Simulation summary

hybrid DFT (HSE06) gives a F–N defect pair (F_O–N_O) in cubic Y2O3 in Ia-3 (most favourable atomic arrangement for each defect charge) (remark: not checked against measurements) a V_rel (q = 0) of 4.0 Å³, a (dE_f/dε_∥)_min over orientations, (001) biaxial strain, tension positive, q = 0 of -41 meV/%, a max. slope of formation energy vs. (001) biaxial tensile strain across orientational variants of the defect, charge 0 of -35 meV/%, a strain sensitivity of the defect formation energy under [110] uniaxial tensile stress, signed minimum over orientations (q = 0) of -30 meV/% and a maximum ∂E_form/∂ε over orientations, uniaxial tension along [110] with lateral relaxation, charge state 0 of 0 meV/%.

HSE06 on r2SCAN geometries predicts that an O atom (bonded to 3 In; 1.70 Å from the defect) at interstitial H (charge +1; as a hydroxyl; nearest metals Ga at 2.3 Å, In at 2.5 Å, In at 2.8 Å, In at 3.1 Å and Zn at 3.2 Å) in a-InGaZnO4 (cooling rate 3 K/ps) (remark: such values missed their lab check; a learned potential made the glass) has a ¹⁷O quadrupolar coupling constant C_Q of -4.40 MHz.

r2SCAN+rVV10 gives an F atom (in C4F5; bonded to C; F-C 1.31 Å; one of 2 alike) of reacted hexafluorobutadiene (split into C4F5 (on N) and F (on Si)) on a-Si3N4 with 4.3 NH2 sites and 4.3 NH sites per nm² of surface (adsorbed at a surface density of 0.86 × 10¹⁴ per cm²) (remark: one small patch, and a learned potential made the glass; the surface is metastable, as it has a lower form; other products may be lower) a vertical offset Δz from the highest non-H atom of the pre-adsorption surface of 1.9 Å.

PBEsol ΔSCF on r2SCAN geometries predicts that a Ti atom (bonded to 1 H at 1.92 Å and 5 N at 1.99 to 2.16 Å; bonded to the added H; 2.1 Å into the electrode from the electrode's outer plane) at interstitial H (2.7 Å into the electrode from the electrode's outer plane) in a stack of monoclinic HfO2(010) between TiN(001) electrodes with 3.7 more O per nm² (remark: atoms' shifts narrowly missed their lab check; one small model of the interface) has a Ti 2p chemical shift relative to the same atom in the absence of the defect of -0.19 eV, an initial-state contribution to the Ti 2p core-level shift relative to the same atom without the defect of -0.19 eV and a contribution of final-state screening to the titanium 2p XPS shift compared with the same atom without the defect of 0.00 eV.